Simulation summary

DFT-HSE06 run on scheelite thorium germanate finished: calculated smallest direct gap = 6.13 eV, density = 8.05 g cm⁻³, energy relative to competing phases = 18 meV/atom; vs lab value: density 7.98 g/cm³ (scheelite (α), directly measured density)
r²SCAN+U run on α-cobalt(II) pyrophosphate, neutral O vacancy defect (Vac_{O}) finished: vacancy-induced change in total magnetic moment = 0.00 Bohr magnetons
DFT-r2SCAN run on GdPd₅ intermetallic [Cmmm], (010) facet finished: E_surf = 1.6 J/m^2
DFT-r2SCAN run on Sr2Fe2OSe2F2 [I4/mmm], interstitial Be finished: volume change on inserting one Be atom = 16.9 Å^3, net cell magnetic moment change ΔM for one added Be atom = 0.00 Bohr magnetons
DFT-r2SCAN run on LiPr₂Ir₂ intermetallic [Immm], neutral Ir vacancy defect (Vac_{Ir}), iridium-rich environment finished: formation enthalpy = 1.7 eV
the study of adsorption in HSE06 (starting from r²SCAN's structures) run on vasilite (Pd₁₆S₇), (111) facet finished: E_ad of H using HSE06 = -0.54 eV
DFT-r2SCAN run on HoMgCd [P-62m] finished: average energy of a set of vacancies = 1.57 eV
DFT-r2SCAN run on indium protactinium oxide InPaO₄ [I4₁/amd], (213) facet (remark: perhaps lowered by a distortion) finished: E_surf = 1.1 J/m^2
DFT-r2SCAN run on PmPd2Au4 [I4/mmm] (remark: 4f levels left out) finished: calculated bandgap = 0.0 eV
G₀W₀@r²SCAN run on strontium vanadate fluorapatite (SVAP) finished: calculated G₀W₀ gap = 6.68 eV
DFT-r2SCAN run on alpha-tin monotelluride, neutral Sn vacancy defect (Vac_{Sn}), tin-rich environment finished: formation enthalpy = 0.2 eV
r²SCAN+rVV10 run on silver mercury indium selenide AgHg₂InSe₄ [I4̄] finished: ΔE_f = -0.4 eV atom⁻¹
r²SCAN+rVV10 run on indium gallium antimonide InGa₃Sb₄ [P4̄3m], (310) facet finished: E_surf = 0.7 J/m^2
PET-MAD, on structures that it relaxed and DFT didn't run on CoP3 [Im-3], (100) surface (remark: on the first side of (100), C next to Co, H to Co and P) finished: E_a(CH₄(g) dissociative adsorption, MLIP//MLIP) = 1.17 eV, MLIP activation barrier E_a for dissociation of adsorbed CH₄ at MLIP-optimized geometries = 1.27 eV, E_TS for CH₄ dissociation (relaxed and evaluated with an ML potential) = 1.17 eV, co-adsorption energy of neighbouring CH₄ fragments from a machine-learning interatomic potential at its own optimised geometries = 1.16 eV
DFT-r2SCAN run on Ca₂O₆SbY [P2₁/c], (113̄) facet finished: E_surf = 1.4 J/m^2
r²SCAN+rVV10 run on lanthanum titanium oxide La₄Ti₃O₁₂ [R3̄] finished: compression modulus = 171 GPa
HSE06 with spin-orbit coupling where it matters, at 300 K run on scandium gallium nitride ScGa₃N₄ [Cm] finished: n-type DOS effective mass m_d* at the HSE06 level = 0.23 m₀
r²SCAN+rVV10 run on Th₂Mg₃Cd intermetallic [P6₃/mmc], (112̄2) facet finished: E_surf = 1.2 J/m^2
DFT-r2SCAN run on NdNi₃Ga₂ intermetallic [P6̄2m], (101̄0) facet (remark: on (10−10), with the saddle 0.61 eV below the gas) finished: energy barrier for dissociating gaseous H₂S on the surface (r²SCAN) = 0.00 eV
DFT-r2SCAN run on hafnium zirconium tin nitride Hf₂ZrSnN [Cmcm], (130) facet finished: r2SCAN-calculated hydrogen adsorption energy ΔE_H = -1.32 eV
DFT-r2SCAN run on hafnium tantalum carbide HfTaC₂ [R3̄m], single antimony impurity atom finished: dissolution energy of antimony = 4.78 eV, enthalpy of solution of Sb at saturation = 4.78 eV, misfit volume of Sb = 4.9 Å^3
r²SCAN+rVV10 run on Nb3Te4 [P63/m], (11-20) surface finished: E_surf = 0.8 J/m^2
DFT-HSE06 run on IrMo7Se16 [P1] finished: calculated bandgap = 0.8 eV
r²SCAN+rVV10 run on S₄TeTl₂ [C2/m] finished: mean atomic volume = 26 Å^3/atom